First-principles data

| Formula | Symmetry | System | Functional | Remark | Result |
|---|---|---|---|---|---|
| AlSiS | R-3m | at 300 K | r2SCAN+rVV10 | - | v_median of heat carriers along the axis of largest κ 2.8 km s⁻¹; median lifetime of the phonons responsible for heat conduction along the easiest heat-flow direction 22 ps |
| CaAu2O4 | I41/a | holes | r2SCAN + spin-orbit coupling | - | thermoelectric power at 900 K and a carrier density of 1e+18 cm⁻³ 856 uV/K; thermoelectric power at 900 K and a carrier density of 1e+19 cm⁻³ 658 uV/K; thermoelectric power at 900 K and a carrier density of 1e+20 cm⁻³ 460 uV/K; thermoelectric power at 900 K and a carrier density of 1e+21 cm⁻³ 270 uV/K |
| Ba2CaS3 | P-3m1 | holes | HSE06 + spin-orbit coupling | - | peak τ-scaled power factor σS²/τ at 300 K under the constraint abs(S) ≥ 100 μV K⁻¹ 10 ×10¹⁰ W/(m K² s) |
| SrCa3Si2 | Pmc21 | - | r2SCAN + spin-orbit coupling | The undoped crystal's own electrons and holes change the coefficient by 10 μV/K or more up to 10¹⁸ per cm³ at 600 K and up to 10¹⁹ at 900 K, and the second set's often at heavier doping and lower temperature too. Those values, of which some even have their sign reversed, hang on the gap, and on giving electrons and holes the same relaxation time. r2SCAN usually makes a gap too narrow. HSE06 gives these bands a gap of 0.81 eV | electrical conductivity per relaxation time σ/τ of the undoped material at 600 K 0.011 ×10¹⁸ per Ω m s; electrical conductivity per relaxation time σ/τ of the undoped material at 900 K 0.17 ×10¹⁸ per Ω m s |
| NdBr3 | Cmcm | holes | HSE | - | maximum S²σ/τ at 300 K 6.5 ×10¹⁰ W/(m K² s); maximum S²σ/τ at 600 K 16 ×10¹⁰ W/(m K² s); maximum S²σ/τ at 900 K 29 ×10¹⁰ W/(m K² s) |
| ZnGe(PO4)2 | C2/m | - | HSE | - | clamped-ion dielectric permittivity ε(∞) 2.95; RI 1.72; Δn 0.036; normal-incidence reflectivity from ε∞ 0.070; electronic dipole polarizability 12.1 Å³ per formula unit |
| Ba2N2F | C2/c | - | r²SCAN | - | phonon cut-off frequency ν_max 1313 cm⁻¹; centroid of the phonon DOS 266 cm⁻¹; Debye temperature ΘD based on the mean phonon frequency ⟨ω⟩ 510 K; largest phonon DOS gap 699 cm⁻¹; zero-point vibrational energy 49.5 meV per atom; specific heat cv at 298 K 0.330 kJ/(kg K) |
| CaFeOSe | Cmc21 | - | r2SCAN and HSE06 | - | elastic stiffness constant C44 23.6 GPa; elastic stiffness constant C55 27.0 GPa; elastic stiffness constant C66 43.1 GPa |